DFT results

diamond(001)-2×1, otherwise covered with H, reaction H(g) + SiH3* → SiH2* + H2(g) (abstraction by a radical) at a surface C atom, a neighbouring C bears H, 1.01 nm² cell; r2SCAN+rVV10 (remark: not checked against measurements); adsorption energy before reaction (negative if bound): -0.06 eV; reaction energy (from the separated reactants to the separated products): -0.71 eV; reaction energy (from the separated reactants to the adsorbed products, before desorption): -0.75 eV; desorption energy of the gaseous product: 0.04 eV
amorphous Si2N2O terminated with 1.7 NH2, 3.4 OH and 3.4 NH groups per nm², etch step (*N)(*O)2Si(NH2) + HF(g) + HF(g) → (*O)2SiF(NH2) + *NH + HF(g) (HF breaking the Si-N back bond, with a second HF as the proton's relay), at the Si that starts bonded to O at 1.63, O at 1.64, N at 1.71 and N at 1.72 Å, whose 1.72 Å bond breaks, 1.18 nm² cell; rev-vdW-DF2//r2SCAN+rVV10 (remark: not checked against measurements; its edge-sharing tetrahedra may be unusually reactive; one patch of a glass that a learned potential made; one site of one small amorphous model; the surface is metastable, as it has a lower form); reaction energy (from the separated reactants to the separated products): -0.44 eV; reaction energy (from the separated reactants to the adsorbed products, before desorption): -0.91 eV; desorption energy of the gaseous product: 0.47 eV
cubic HfN (Fm-3m, #225), interstitial P (P_i), P takes a site of N and pushes that atom out, under 1 bar of P2, if no compound forms; r2SCAN+rVV10 on rescaled r2SCAN geometries (remark: not checked against measurements; the small cell strains the interstitial, raising its energy); log10 of the solubility in P atoms per host atom (100 °C): -74.9; log10 of the solubility in P atoms per host atom (400 °C): -43.6; log10 of the solubility in P atoms per host atom (800 °C): -29.0
adsorbate-free Cu(100) surface, ordered monolayer of the alcohol C8H18O (R-OH → RO* + ½ H2, R = octyl), 5.26 molecules per nm², 2 per cell; rev-vdW-DF2 (remark: this kind of calculation missed its lab check); monolayer thickness (from the uncoated surface's top atom to the molecules', not counting H): 10.0 Å
cubic MgZn3Se4 (P-43m, #215), K-for-Mg substitution (K_Mg), an ordered alloy, with the pure elements as reservoirs; HSE06 (remark: not checked against measurements); formation energy with Fermi level in mid gap: 2.64 eV; most stable charge with Fermi level in mid gap: -1 e; formation energy with Fermi level at valence band top (charge +1): 2.67 eV; formation energy with Fermi level at valence band top (charge -1): 3.96 eV
reaction Mo(PhEt)2* → Mo(PhEt)* + PhEt* on Mo(321) precovered with 0.6 PhEt per nm², 1.67 nm² cell, PhEt: ethylbenzene; optB88-vdW//rev-vdW-DF2 (remark: the same calculation in rev-vdW-DF2 missed its lab check on clean surfaces' barriers); energy of the transition state less that on the clean surface, both relative to the gas: 0.21 eV
4H-SiC(000-1), with one H on each top C atom, after replacing 9.2 H per nm² by F, removal of one surface atom as CF4(g), 0.98 nm² cell; r2SCAN+rVV10 (remark: not checked against measurements; a rebuilt layer, which a real surface needn't reach; an upper bound; on the hexagonally stacked one of this polytype's two terraces; this coverage is unstable against its neighbours, or a lower structure was missed); removal energy (at the easiest site found, with any ligands taken from the surface): 14.26 eV
monoclinic InGaZnO4 (P2/m, #10), Li-for-Zn substitution complexed with a W-for-In substitution (Li_Zn–W_In), Ga and Zn ordered in rows, charge +1, spin 1/2, on the In site with 6 O at a mean 2.19 Å, about C1 symmetry, nucleus: Ga with 5 O at 1.84 to 2.11 Å, 3.6 Å from the atom with the most spin; r2SCAN on HSE06 geometries (remark: sensitive to the k-mesh; the isotropic part lacks core polarization; in a test radical the isotropic part was over 25% off the all-electron value); isotropic ⁶⁹Ga hyperfine coupling a: 31.4 MHz; axial ⁶⁹Ga hyperfine coupling b (A∥ = a + 2b): 1.50 MHz
Cu2O (Pn-3m), Cl on O's site next to Cl on O's site, charge -2; r2SCAN; Bader charge of Cu (one atom 3.1 Å from the defect's centre): 0.21 e; Bader charge of Cu (one atom 3.4 Å from the defect's centre): 0.24 e; Bader charge of Cu (mean over 2 atoms 3.9 Å from the defect's centre): 0.55 e; Bader charge of Cu (one atom 4.1 Å from the defect's centre): 0.56 e; Bader charge of Cu (one atom 4.7 Å from the defect's centre): 0.58 e; Bader charge of Cu (one atom 4.8 Å from the defect's centre, the lower in value of 2 sorts there): 0.11 e
V_O near the interfaces of SiO2 on polar-terminated GaN, 6.1 Å into the amorphous SiO2 from interface 1, the Ga face, (0001), of GaN against SiO2, total charge 0, reaction: Si-Si + a free H atom → Si• + H-Si, or a bridge of H; r2SCAN (remark: one path at one site in one model; not checked against measurements); energy of the final state relative to the neutral site alone and a free H atom: -2.06 eV
Ni3Si (Pm-3m), dissolved Al, rich limits set by the pure elements or spontaneous vacancies, ignoring other compounds; RPBE on r2SCAN geometries (remark: not checked against measurements; a lower, disordered structure isn't counted; this route is in doubt); equilibrium activation energy of diffusion as an interstitial, from its most stable site (Ni-rich): 5.15 eV; equilibrium activation energy of diffusion as an interstitial, from its most stable site (Si-rich): 4.46 eV
MFM capacitor at V = 0 (film: Pca21 HfO2 (001), both electrodes: Mo (110)), 8 cation planes thick, bcc Mo strained to fit the film, abrupt single-domain model, polarization counted from cubic fluorite, with 1/2 H added for each outermost cation at its top interface; PBEsol on r2SCAN+rVV10 geometries (remark: not checked against measurements; such voltages were far off in lab checks, mostly with the wrong sign); built-in voltage (top electron barrier minus bottom, at zero displacement field): -0.10 V
hydroxylated m-ZrO2(-111) at a bridging OH coverage of 4.5 nm⁻², I atom (bonded to C, and to Zr of the surface) of intact adsorbed EtI, coverage 0.75 per nm²; r2SCAN ΔSCF on r2SCAN+rVV10 geometries (remark: not checked against measurements); core-level I 3d5/2 binding-energy shift (relative to I bonded to C in gaseous EtI): -0.63 eV; initial-state part of the I 3d5/2 shift (relative to I bonded to C in gaseous EtI): 0.69 eV; final-state (screening) part of the I 3d5/2 shift (relative to I bonded to C in gaseous EtI): -1.32 eV
the reaction AlH(CH3)2* → AlH(CH3)* + CH3* on Al/Sc-terminated Al3Sc(111) precovered with 4.3 N(CH3)2 per nm², 1.16 nm² cell; r2SCAN+rVV10//rev-vdW-DF2 (remark: the same calculation in rev-vdW-DF2 missed its lab check on clean surfaces' barriers; the barrier may be far too high, as the path may not begin at the reactant's lowest pose; the surface itself rearranges; it binds differently on the clean surface); energy of the transition state less that on the clean surface, both relative to the gas: 1.01 eV
hexagonal La2O3, C-for-O substitution (C_O), net spin 1 μB at charge +3 and 2 μB at charge +2, in a metastable form at charge +2; HISS (remark: one charge is never the lowest (negative U); this method missed its lab check); transition level above valence band (+3/+2): 4.61 eV; transition level below conduction band (+3/+2): 1.29 eV
amorphous In-Ga-Zn oxide (In:Ga:Zn = 1:4:1), O atom (bonded to 2 In and 1 Ga; 2.81 Å from the defect) at an O vacancy holding one H (charge +1; as H on metal; the missing O was bonded to 3 Ga; nearest metals Ga at 1.7 Å, Ga at 1.9 Å, Ga at 2.4 Å, Ga at 3.6 Å and Ga at 3.8 Å); HSE06 on r2SCAN geometries (remark: such values missed their lab check; a learned potential made the glass); quadrupole coupling C_Q of ¹⁷O: 5.35 MHz
bare Rh(111), C atom (in C4CrO4; bonded to O and Cr, and to Rh of the surface; C-O 1.17 Å, C-Cr 2.02 Å, C-surface Rh 2.03 Å) of reacted Cr(CO)6 (split into C4CrO4 (on Rh) and 2 × CO (on Rh)), coverage 1.01 per nm²; PBEsol ΔSCF on r2SCAN+rVV10 geometries (remark: its lab check passed, but had no case like this; other products may be lower); core-level C 1s binding energy (from the Fermi level, calibrated to one measured line): 285.18 eV
amorphous InGaZnO_x (In/Ga/Zn molar ratio 1/3/6), O atom (bonded to 3 Ga; 3.99 Å from the defect) at interstitial H (charge -1; as a hydroxyl; nearest metals Zn at 2.4 Å, Ga at 2.4 Å, Zn at 2.5 Å, Zn at 2.6 Å and Ga at 2.6 Å); HSE06 on r2SCAN geometries (remark: such values missed their lab check; a learned potential made the glass; metals trap two of the electrons, and in HSE06 such forms are almost never as stable as charge +1; includes a lasting rearrangement of the glass); quadrupole coupling C_Q of ¹⁷O: 6.39 MHz
wurtzite GaN, Be-for-Ga substitution complexed with interstitial F (Be_Ga–F_i), in its lowest form at each charge; HSE06 (remark: the pair may not be bound; not checked against measurements); transition level above the valence band top at a hydrostatic volume change of -1.5% (-1/-2): 2.207 eV; transition level above the valence band top at a hydrostatic volume change of +1.5% (-1/-2): 2.156 eV; transition level above the valence band top at -2% biaxial strain in the (001) plane (-1/-2): 2.263 eV; transition level above the valence band top at -1% strain under uniaxial stress along [100] in the most favourable orientation (-1/-2): 2.158 eV; transition level above the valence band top at +1% strain under uniaxial stress along [100] in the most favourable orientation (-1/-2): 2.128 eV
H-capped Ge(100)-(2×1) dimer surface, one H per dimer atom, after Cl substitution of 3.1 H per square nanometre, reaction H(surface) + HCl(g) → Cl(surface) + H2(g), 1.28 nm² cell; HSE06//r2SCAN+rVV10 (remark: r2SCAN+rVV10 missed its lab check on metals); mean reaction energy (from zero up to this coverage): -0.49 eV; mean reaction energy (from 1.6 per nm² up to this coverage): -0.46 eV
otherwise clean Si(001)-2×1 whose top layer is Ge, band of the symmetric Ge-Si stretch of SiH2 bonded to two Ge (one mode per cell) at the reacting site before the step SiH2* → SiH* + H* (bridging neighbouring atoms of two dimers in one row (Ge and Ge)), 2.4 nm² cell; r2SCAN+rVV10 (remark: less sure, as it couples to atoms that were held); harmonic wavenumber: 316 cm-1; harmonic wavenumber with D in place of H: 307 cm-1
hexafluorobutadiene adsorbed on bare Ta(110), coverage 0.81 per nm², intact; vdW-DF2 (remark: the same calculation in r2SCAN+rVV10 missed its lab check; at best metastable, as a reacted form is lower in r2SCAN+rVV10); adsorption energy (negative if bound): -0.36 eV
gas-phase reaction Rh(acac)(cod) + SiH2Cl2 → Rh(SiH2Cl)(acac)(cod)Cl, acac: acetylacetonate, cod: 1,5-cyclooctadiene; r2SCAN-D4//ωB97X-D3(BJ) (remark: the same calculation in ωB97M-V missed its lab check on transition metals' reaction enthalpies; a species has a lower, rearranged form); reaction enthalpy at 298 K: 17.1 kJ/mol
Ir(111) with a quarter monolayer of O adsorbed at fcc hollows in a (2×2) pattern, C atom (bonded to H, C and 2 Co, and to Ir of the surface) of intact adsorbed dicobalt hexacarbonyl tert-butylacetylene, coverage 0.98 per nm²; PBEsol ΔSCF on r2SCAN+rVV10 geometries (remark: not checked against measurements; at best metastable, as a reacted form is lower); core-level C 1s binding-energy shift (relative to C bonded to H, C and 2 Co in gaseous CCTBA, after adding the adsorbate-free surface's work function): -0.16 eV
cubic TaN (Fm-3m, #225), freestanding 2.92 nm thick membrane with (111) surface orientation, made, 23 atomic layers, both faces Ta-terminated, 300 K, current along [1-21]; RPBE on rescaled r2SCAN geometries (remark: not checked against measurements); ballistic conductance per width: 34.4 G₀/nm; ballistic conductance per cross-sectional area: 0.904 ×10¹⁵ S/m²; ratio to the bulk's ballistic conductance per area: 0.557; ratio to the bulk's conductivity (at the same constant relaxation time): 0.386
amorphous In-Zn-O with In:Zn = 2:1, O atom (of a hydroxyl; neighbours In at 2.11 Å (which has 5 O), In at 2.28 Å (6 O); H at 0.994 Å; 0.99 Å from the defect) at interstitial H (charge +1; as a hydroxyl; nearest metals Zn at 2.5 Å, In at 2.6 Å, In at 2.6 Å, Zn at 2.7 Å and In at 2.8 Å); r2SCAN (remark: not checked against measurements; a learned potential made the glass; without the cell's charged background, about 0.2 eV higher per unit of positive charge; with the core hole its sign may differ); initial-state O 1s binding-energy shift (relative to its element's mean in the defect-free film): 0.49 eV; initial-state O 1s binding-energy shift (relative to the same atom without the defect): 1.07 eV
hydroxylated m-HfO2(001) (7.6 bridging OH nm⁻²), one impact of a neutral 25 eV Ar atom, incident along the normal, aimed at a point 0.1 Å from the highest Hf atom, on a line that passes 1.83 Å from O at the top and 1.78 Å from O 0.3 Å below the top, slab at 0 K; r2SCAN molecular dynamics (remark: not checked against measurements; one trajectory, not a mean); kinetic energy of the reflected Ar: 11.94 eV; share of its energy that the reflected Ar keeps: 47.8 %; exit angle of the reflected Ar (from the normal): 33 degrees; scattering angle of the reflected Ar (from its incident direction): 147 degrees
subsurface B interstitial in Ti5Si3(0001) (Si/Ti termination), 2.1 B atoms/nm², most stable site up to 2.15 Å deep; BEEF-vdW on rescaled rev-vdW-DF2 geometries (remark: the same calculation in rev-vdW-DF2 missed its lab check on pure metals); absorption energy (B taken from gaseous BH3 minus 3/2 H2, negative if exothermic): -2.33 eV; energy relative to B on the surface: -2.14 eV
KTaO3 perovskite, (110) film at +2% biaxial strain, space group Cmm2, pseudocubic axes a ≤ b, single domain at 0 K and fixed strain; r2SCAN+rVV10 with PBEsol's Born charges and ε∞ (remark: this method missed its lab check; the cell is polar, so this may be a frozen ferroelectric's response; the soft mode is very sensitive to the pseudopotentials); permittivity between fields of ±1 MV/cm (normal to the film): 126; polarization induced by 1 MV/cm (normal to the film): 11.09 μC/cm²; energy density stored at 1 MV/cm (normal to the film): 4.85 J/cm³
tantalum(V) dimethylamide adsorbed on the bare (111) surface of Pt, coverage 0.94 per nm², intact; rev-vdW-DF2 (remark: partly dissociated, with a bond stretched by over 18%); shortest bond from adsorbate Ta to surface Pt: 2.70 Å
one Cr atom on free-standing pristine graphene, at 2% biaxial tension, where it lands; r2SCAN+rVV10; Bader charge of Cr: 0.33 e; shortest Cr-C distance: 2.39 Å
cubic MgZn7Se8 (F-43m, #216), interstitial Mn (Mn_i), an ordered alloy; HSE06 (remark: a lower state may be missing; this method missed its lab check on levels); zero phonon line (hole capture at charge +1): 2.03 eV; relaxation energy (hole capture at charge +1): 0.91 eV; mean phonon energy (hole capture at charge +1): 20 meV; lower bound on the Huang Rhys factor (hole capture at charge +1): 45.1; classical barrier to nonradiative capture (hole capture at charge +1): 0.34 eV; emission peak if radiative (hole capture at charge +1): 1.12 eV